Calculated properties

Task: estimate the rev-vdW-DF2//r2SCAN+rVV10 result for the reaction MoCl5 → MoCl5* (between the inhibitors) at a full inhibitor layer of butanal (bound by butanal → C4H7O* + ½ H2; 6.1 per nm²), less one molecule per cell, on bare (0001) face of cobalt (slab cell with a surface area of 1.47 nm²) (remark: not checked against measurements; the adsorbed precursor is ionized, so this holds only at about one per cell; the inhibitors move aside, over an unknown barrier; the reference layer relaxed to a lower form; the top may be a constrained point on the way into the layer).
Answer: transition-state energy relative to the adsorbed state 0.58 eV

Task: estimate the rev-vdW-DF2//r2SCAN+rVV10 result for the reaction Ru(CO)3(tmm·H)* + H2 → RuH(CO)3* + tmm·H2 on Si(100)-(2×1), with one H on each dimer atom, carrying the product of Si-H* + Ru(tmm)(CO)3 → Si-Ru(CO)3(tmm·H)* (slab cell with a surface area of 1.18 nm²) (remark: not checked against measurements; the precursor's own reaction is doubtful).
Answer: transition-state energy relative to the adsorbed state 1.26 eV, TS energy relative to separated reactants 1.22 eV, reaction energy with the products still adsorbed, referenced to the separated reactants -0.38 eV, E(separated products) − E(separated reactants) 0.70 eV and ΔE_des (gaseous product) 1.08 eV

Task: estimate the r2SCAN+rVV10 result for the reaction Ru(chd)(CO)2* + H2 → RuH(CO)2(chd·H)* (and then RuC8H10O2 leaves to the gas) on amorphous Al2O3 at an OH density of 7.2 per nm² with adsorbed Ru(chd)(CO)2*, formed by loss of CO from Ru(chd)(CO)3 (slab cell with a surface area of 1.11 nm²) (remark: not checked against measurements; one patch of a glass that a learned potential made; the saddle covers only part of the step; the saddle may be that of another motion; the slab has a lower form).
Answer: transition-state energy relative to the adsorbed state 0.79 eV and TS energy relative to separated reactants 0.68 eV

Task: estimate the r2SCAN+rVV10 result for the reaction RuCp2 → Ru(C5H5)* + C5H5* (RuCp2 = bis(cyclopentadienyl)ruthenium) on a-MoO3 with 4.1 OH/nm² (Mo native oxide model) (slab cell with a surface area of 1.46 nm²) (remark: this method missed its lab check on barriers; a higher saddle may lie on the way; a lower path may exist; a structure isn't fully relaxed; an electron probably moves on adsorption; one patch of a glass that a learned potential made; the adsorbed molecule is an ion; the path was followed in a higher electronic state; the saddle covers only part of the step).
Answer: transition-state energy relative to the adsorbed state 2.84 eV

Task: estimate the r2SCAN+rVV10 result for the reaction Hf(NMe2)4 → C8H23HfN4* + H* (by C-H scission, on the surface's metal atoms; Hf(NMe2)4 = tetrakis(dimethylamido)hafnium) at a full inhibitor layer of ethanol (bound by EtOH → C2H5O* + ½ H2; 7.8 per nm²), less one molecule per cell, on distorted cubic TaN(100), bare (slab cell with a surface area of 1.54 nm²) (remark: not checked against measurements; its electronic state is in doubt; the ideal slab's distortion is peculiar to this cell).
Answer: transition-state energy relative to the adsorbed state 2.44 eV

Task: estimate the ωB97M-V//r2SCAN+rVV10 result for the reaction Mo(CO)2(NO)* + H2 → MoH(CO)2(NO)* + H* (with that H on an atom that held the fragment) on hydroxylated monoclinic ZrO2(-111), with 4.5 bridging OH per nm², carrying the product of O-H* + Mo(MeCp)(CO)2(NO) → O-Mo(CO)2(NO)* + MeCpH (1.33 nm² cell) (remark: not checked against measurements; the reference surface relaxed to a lower form).
Answer: transition-state energy relative to the adsorbed state 0.41 eV, TS energy relative to separated reactants 0.33 eV and reaction energy with the products still adsorbed, referenced to the separated reactants -1.20 eV

Task: estimate the optB88-vdW//r2SCAN+rVV10 result for the reaction C7H18NSi* → CH2* + C6H16NSi* at a full inhibitor layer of (diethylamino)trimethylsilane (bound by SiMe3(NEt2) → SiC7H18N* + ½ H2; 1.9 per nm²) on bare Ru(0001) (1.57 nm² cell) (remark: r2SCAN+rVV10 missed its lab check on layers' densities and losses).
Answer: activation energy Ea 0.35 eV

Q: What does ωB97M-V//r2SCAN+rVV10 give for the reaction Mo(NtBu)2(NMe2)* + H2 → MoH(NtBu)2* + HNMe2 on β-Si3N4(0001) with 6.0 OH and 6.0 NH per nm², carrying the product of O-H* + Mo(NtBu)2(NMe2)2 → O-Mo(NtBu)2(NMe2)* + HNMe2 (1.50 nm² cell) (remark: not checked against measurements; the adsorbed and transition states count from slightly different forms of the surface; the precursor's own reaction is doubtful; the reference surface relaxed to a lower form; the slab has a lower form)?
A: The transition-state energy relative to the adsorbed state is 1.57 eV.

Task: estimate the r2SCAN+rVV10 result for the reaction C6H11* + H2O → C6H12O + H* at a full inhibitor layer of 3-hexyne (bound by hexyne + H* → C6H11*; 2.7 per nm²) on native oxide of tungsten, modeled as amorphous WO3 with 4.1 OH per nm² (slab cell with a surface area of 1.46 nm²) (remark: this method missed its lab check on layers' densities and losses; an approximate top, which may be no true saddle; one patch of a glass that a learned potential made).
Answer: transition-state energy relative to the adsorbed state 2.30 eV and TS energy relative to separated reactants 1.85 eV

Q: What does r2SCAN+rVV10 give for the reaction Mo(CO)6 → Mo(CO)5* + CO* at a full inhibitor layer of benzenethiol (bound by PhSH → C6H5S* + ½ H2; 2.8 per nm²) on bare TiN(100) (1.78 nm² cell) (remark: not checked against measurements; from a constrained structure, not a true saddle; its electronic state is in doubt; the inhibitors move aside, over an unknown barrier)?
A: The transition-state energy relative to the adsorbed state is 1.39 eV.

Q: What does HSE06-D3(BJ)//r2SCAN+rVV10 give for the reaction OctPO3H2* → OctPO3H2 at a full inhibitor layer of octylphosphonic acid (bound by OctPO3H2 + OH* → PC8H17O3* + H* + H2O; 5.0 per nm²) on amorphous HfO2 with 6.7×10¹⁴ OH/cm² (slab cell with a surface area of 1.19 nm²) (remark: r2SCAN+rVV10 missed its lab check on layers' densities and losses; from a constrained structure, not a true saddle; one patch of a glass that a learned potential made)?
A: The activation energy Ea is 0.49 eV.

Task: estimate the optB88-vdW//r2SCAN+rVV10 result for the reaction C6H6N* + NH3 → aniline + NH2* at a full inhibitor layer of aniline (bound by aniline → C6H6N* + ½ H2; 2.7 per nm²) on bare W(110) (1.48 nm² cell) (remark: r2SCAN+rVV10 missed its lab check on layers' densities and losses; includes a rearrangement of the surface).
Answer: transition-state energy relative to the adsorbed state 0.68 eV

Q: What does r2SCAN+rVV10 give for the reaction HfCp(NMe2)3 → Hf(C5H5)(NMe2)2* + NMe2* (HfCp(NMe2)3 = (cyclopentadienyl)tris(dimethylamido)hafnium) on model of the native oxide film on cobalt, wurtzite CoO(0001) with bridging OH at a surface density of 5.7 nm⁻² (slab cell with a surface area of 1.40 nm²) (remark: this method missed its lab check on barriers; a lower path may exist; includes a rearrangement of the surface)?
A: The transition-state energy relative to the adsorbed state is 0.57 eV.

Task: estimate the HSE06-D3(BJ)//r2SCAN+rVV10 result for the reaction Ge-H* + MoOCl4 → Ge-Cl* + MoHOCl3 on H-terminated Ge(100)-(2×1), one H per surface dimer atom (slab cell with a surface area of 1.28 nm²) (remark: r2SCAN+rVV10 missed its lab check on barriers; an electron probably moves on adsorption; its electronic state is in doubt).
Answer: transition-state energy relative to the adsorbed state 0.91 eV

Task: estimate the rev-vdW-DF2//r2SCAN+rVV10 result for the reaction Ru(PhEt)(Et-chd·H)* + H2 → Ru(Et-chd·H)(H2)* + PhEt (with the co-reactant's H-H bond parted) on amorphous TiO2 slab with a coverage of 4.1 OH nm⁻², holding the O-Ru(PhEt)(Et-chd·H)* complex from addition of Ru(PhEt)(Et-chd) to O-H* (slab cell with a surface area of 1.46 nm²) (remark: not checked against measurements; a lower path may exist; an approximate top, which may be no true saddle; one patch of a glass that a learned potential made; the precursor's own reaction is doubtful).
Answer: transition-state energy relative to the adsorbed state 1.30 eV and TS energy relative to separated reactants 1.20 eV

Q: What does r2SCAN+rVV10 give for the reaction Mo(NMe2)4 → C8H23MoN4* + H* (by C-H scission; Mo(NMe2)4 = tetrakis(dimethylamido)molybdenum) on amorphous-like RuO2 layer on Ru(0001) with 3.8 surface OH per nm² (modelling Ru's native oxide) (slab cell with a surface area of 1.57 nm²) (remark: this method missed its lab check on barriers; includes a change of the surface's moments; includes a rearrangement of the surface; one patch of a glass that a learned potential made)?
A: The transition-state energy relative to the adsorbed state is 0.73 eV.